{"compound": "Li2CaPuCl8", "space_group": "P-1", "method": "r2SCAN+rVV10", "sizes of spin moments (with spin-orbit coupling, Pu) [μB]": 3.66, "net spin moment (with spin-orbit coupling) [μB per formula unit]": 3.85}
{"compound": "ScHfNb", "space_group": "P4/nmm", "method": "r2SCAN", "sizes of spin moments (with spin-orbit coupling, Hf) [μB]": 0.19, "net spin moment (with spin-orbit coupling) [μB per formula unit]": 0.22}
{"compound": "NiPt3Ga", "space_group": "Cmcm", "method": "r2SCAN", "sizes of spin moments (with spin-orbit coupling, Ni) [μB]": 0.81, "net spin moment (with spin-orbit coupling) [μB per formula unit]": 1.06}
{"compound": "Mg2RhIr5B2", "space_group": "P4/mbm", "method": "r2SCAN", "sizes of spin moments (with spin-orbit coupling, Rh) [μB]": 0.54}
{"compound": "NaAg2HfF8", "space_group": "P2/m", "method": "r2SCAN+rVV10", "sizes of spin moments (with spin-orbit coupling, Ag) [μB]": 0.30}
{"compound": "HfMn2SiC", "space_group": "Cmcm", "method": "r2SCAN", "sizes of spin moments (with spin-orbit coupling, Mn) [μB]": 1.71}
{"compound": "CsNa2NpF6", "space_group": "R3", "method": "r2SCAN", "sizes of spin moments (with spin-orbit coupling, Np) [μB]": 3.26, "net spin moment (with spin-orbit coupling) [μB per formula unit]": 3.87}
{"compound": "K2FePuO6", "space_group": "Fm-3m", "method": "r2SCAN+U", "sizes of spin moments (with spin-orbit coupling, Fe) [μB]": 3.91, "sizes of spin moments (with spin-orbit coupling, Pu) [μB]": 1.47, "net spin moment (with spin-orbit coupling) [μB per formula unit]": 5.93}